Calculated properties

rev-vdW-DF2//r2SCAN+rVV10 run on (111) surface of silicon with one H atop every top-layer Si atom, etch step H2O2(g) → OH (on its neighbour Si) + OH (on the site's own Si), with the surface's Si-Si (the named bond) parted, which frees SiF3(OH) (the first reaction of H2O2 near the Si-Si back bond of (*Si)SiF3; once the site has reacted with 2 HF), 1.15 nm² cell (remark: r2SCAN+rVV10 missed its lab check on barriers; another bond may react more easily) finished: intrinsic activation energy (relative to the adsorbed reactant) = 0.62 eV, transition state energy with respect to the separated reactants = 0.37 eV, energy barrier for the back reaction = 5.69 eV, overall activation barrier (maximum energy increase from any state to a subsequent one) = 0.62 eV
RPBE//r2SCAN+rVV10 run on α-cristobalite SiO2(101) slab with 4.9 single Si–OH groups per square nanometer of surface, reaction O-Zr(C5H5)(NMe2)2* + H → O-Zr(C5H5)(NMe2)(NMeCH2)* + H2 (hydrogen abstraction by a radical; following O-H* + ZrCp(NMe2)3 → O-Zr(C5H5)(NMe2)2* + HNMe2; the grafted Zr is bonded to one O of the surface), 1.63 nm² cell (remark: not checked against measurements) finished: Ea (from the adsorbed state) = -0.03 eV, TS energy relative to isolated reactants = 0.02 eV, reverse barrier from the adsorbed products = 0.80 eV, effective barrier with desorption included (largest climb from any state to a later one along the reaction path) = 0.04 eV